Simulation summary

At the DFT (r2SCAN) level, Mo diffusion along the coincidence interface of Ru(0001) with Si-terminated 3C-SiC(111) (matched at 4:3 surface cells, rotated by 30°, SiC strained by 1.4% and 1.4%) (remark: this method missed its lab check; an idealized interface) shows an energy difference between substitutional Mo and the most stable state of Mo there of 0.00 eV and a relative energy of the substitutional Mo–vacancy pair on Ru sites, referenced to the most stable Mo state there of 2.00 eV. At the DFT (PBEsol) level, intragranular diffusion of Mo in bulk Rh (remark: the same calculation in r2SCAN missed its lab check) shows an energy difference between substitutional Mo and the most stable state of Mo there of 0.00 eV and a relative energy of the substitutional Mo–vacancy pair on Rh sites, referenced to the most stable Mo state there of 1.97 eV. At the DFT (r2SCAN) level, molybdenum volume diffusion in crystalline fcc iridium (remark: this method missed its lab check) shows an energy difference between substitutional Mo and the most stable state of Mo there of 0.00 eV and a relative energy of the substitutional Mo–vacancy pair on Ir sites, referenced to the most stable Mo state there of 1.59 eV.